Computed values

Co2O(PO4) (I41/amd) was studied in DFT (r2SCAN), where its cell volume per atom equals 11 Å³ per atom.
A neutral Mg vacancy in Mg2CdTe3 (Cc) (Mg-rich) was studied in DFT (r2SCAN), where its defect formation energy equals 4.2 eV.
Within B3LYP, Cu7PdP8N16 (I-4) is found to have a cell volume per atom of 10 Å³ per atom.
ullmannite-type NiSbSe was studied in r2SCAN+rVV10, where its G equals 56 GPa and its tensile modulus equals 142 GPa.
ZrTi2N3 (Immm) was studied in DFT (r2SCAN), where its bulk modulus B_0 equals 275 GPa.
Within hybrid DFT (HSE06), CuMnInSe3 (C2221) is found to have a theoretical minimum direct energy gap of 1.49 eV.
Within r2SCAN+rVV10, HfSe3 (P21/m) is found to have a sliding energy barrier of 2.73 meV/Å².
Ag4TiS4 (I-42m) was studied in r2SCAN+rVV10, where its cell volume per atom equals 20 Å³ per atom.
Within DFT (r2SCAN), LuFe2Co(01-12) surface (R-3m) is found to have a WF of 3.8 eV.
Within DFT (r2SCAN), the (150) surface of Hf2AgN (Cmcm) is found to have a surface energy of 1.7 J m-2.
Sr2Rh (P-3m1) was studied in DFT (r2SCAN), where its theoretical band gap E_g equals 0.0 eV.
Ce2MgNi2 (P4/mbm) was studied in r2SCAN+rVV10, where its cell volume per atom equals 20 Å³ per atom.